Calculated properties

Sc2InAlO6 (No. 146), -1% biaxial strain in the (0001) plane by MACE-MPA-0 (machine-learned potential) -> V/N 11.2 Å^3/atom
M'-YTaO4 (P2/c), +2% biaxial strain in the (010) plane, other dimensions held by DFT-PBE (remark: doubtful) -> hole conductivity effective mass (directional harmonic mean) 2.252 m₀
TaVS5 (No. 10) by PET-OMAD-S (machine-learned potential) -> V/N 20.1 Å^3/atom
AsI3, sheet, +0.5% biaxial strain in its plane by DFT-PBEsol -> ionisation energy 6.16 eV